First-principles data

Rh(hfac)(CO)$_{2}$(g) + HCOOH(g) → Rh(HCOO)(CO)$_{2}$(g) + Hhfac(g), Hhfac: hexafluoroacetylacetone (enol), hfac: hexafluoroacetylacetonate
functional: ωB97M-V//ωB97X-D3(BJ)
remark: this method missed its lab check on transition metals' reaction enthalpies
298 K reaction enthalpy: 52.3 kJ/mol
reaction free energy ΔG at 100 °C and 1 bar: 45.5 kJ/mol
reaction free energy ΔG at 200 °C and 1 bar: 43.2 kJ/mol
reaction free energy ΔG at 300 °C and 1 bar: 40.7 kJ/mol
reaction free energy ΔG at 400 °C and 1 bar: 38.2 kJ/mol

conversion of surface-bound cyclo[CCH$_{2}$CH$_{2}$CCHCH$_{2}$CHCH] to cyclo[CCCH$_{2}$CH$_{2}$CCHCH$_{2}$CH] by O adatoms, with OH* as co-product, on Ir(100)
functional: r2SCAN+rVV10//rev-vdW-DF2
remark: the same calculation in rev-vdW-DF2 missed its lab check
activation energy relative to the separately adsorbed reactants: 1.07 eV

the transition state for diffusion of B into the Si-terminated C49-TiSi2(021) surface, axes a < c < b, 1.2 B atoms/nm², between its most stable site on the surface and that up to 2.37 Å deep
functional: rev-vdW-DF2
remark: the real surface would probably be partly covered by its own adatoms; the saddle leads to a state with a displaced host atom
h_B above the clean-surface top atomic plane: -2.24 Å
nearest-neighbor B–Si distance: 2.07 Å
nearest-neighbor B–Ti distance: 2.51 Å
q$_{Bader}$(B): -1.32 e

a-GaZnO (Ga:Zn = 1:2), H atom (neighbours Ga at 1.54 Å (which has 3 O); nearest O at 2.68 and 2.71 Å) at an O vacancy holding one H (charge -1; as H on metal; the missing O was bonded to 1 Ga and 3 Zn; nearest metals Zn at 1.8 Å, Zn at 1.9 Å, Zn at 1.9 Å, Ga at 2.3 Å and Zn at 3.2 Å)
functional: r2SCAN meta-GGA
remark: such values missed their lab check, which had only other elements; a learned potential made the glass; metals trap two of the electrons, and in HSE06 such forms are almost never as stable as charge +1
C_Q (e²qQ/h) of ²H: 0.080 MHz
asymmetry parameter of the nuclear quadrupole interaction: 0.04